[DFT (PBEsol)] HfZrO4 in P-42_1m, No. 113, neutral Hf-site vacancy, 24-atom cell: average outward relaxation of the first-neighbor shell around the defect = 0.271 angstrom, largest atomic shift in the host crystal = 0.786 angstrom
[DFT (PBEsol)] γ-LiAlO2, neutral O-site vacancy, 32-atom cell: average outward relaxation of the first-neighbor shell around the defect = 0.013 angstrom, largest atomic shift in the host crystal = 0.270 angstrom
[DFT (PBEsol)] Mg3ZnO4 in Pmm2, No. 25, neutral O-site vacancy (site 1 of 4), under +0.75% of biaxial strain in the (010) plane ({0001} on the underlying hexagonal axes), 32-atom cell: average outward relaxation of the first-neighbor shell around the defect = -0.019 angstrom, largest atomic shift in the host crystal = 0.123 angstrom
[DFT (PBEsol)] AuInSe2 in R3m, No. 160, neutral Au-site vacancy, 28-atom cell: average outward relaxation of the first-neighbor shell around the defect = -0.504 angstrom, largest atomic shift in the host crystal = 1.091 angstrom
[DFT (PBE)] rutile GeO2, neutral O-site vacancy, under -2% of biaxial strain in the (001) plane, 24-atom cell: average outward relaxation of the first-neighbor shell around the defect = -0.058 angstrom, largest atomic shift in the host crystal = 0.095 angstrom
[DFT (PBEsol)] Mg2SnSiN4 in I-4, No. 82, neutral Sn-on-Mg antisite (site 1 of 2), 32-atom cell: average outward relaxation of the first-neighbor shell around the defect = 0.148 angstrom, largest atomic shift in the host crystal = 0.415 angstrom
[DFT (PBEsol)] SnSi4C in P3m1, neutral Si vacancy (next to 3 C and 1 Si), under -1.6% of biaxial strain in the (0001) plane (on the ordered crystal's own axes), 24-atom cell: average outward relaxation of the first-neighbor shell around the defect = -0.419 angstrom, largest atomic shift in the host crystal = 1.891 angstrom
[DFT (PBE)] Hf3TiO8 in Fmm2, No. 42, neutral O-site vacancy (4-fold site), 24-atom cell (remark: doubtful: the result may have an error that comes from the set-up or the analysis): average outward relaxation of the first-neighbor shell around the defect = -0.140 angstrom